We ran MACE-MPA-0 (machine-learned potential) on Ca2ZrSnO6 in P4/mmm and found that its lowest q = 0 optical phonon frequency ν_opt (minus sign if imaginary) is -223.4 cm⁻¹. We ran MACE-MPA-0 (machine-learned potential) on Cd2ZnTe3 in Imm2, orthorhombic ([001] axis strained uniaxially by +0.75%) and found that its lowest q = 0 optical phonon frequency ν_opt (minus sign if imaginary) is 35.87 cm⁻¹. When CdIn2Se2Te2 in C2 is calculated with SevenNet-l3i5 (machine-learned potential), the lowest q = 0 optical phonon frequency ν_opt (minus sign if imaginary) is 43.42 cm⁻¹. When purple plague (Al2Au) in Fm-3m is calculated with DFT (PBEsol), the lowest q = 0 optical phonon frequency ν_opt (minus sign if imaginary) is 230.4 cm⁻¹.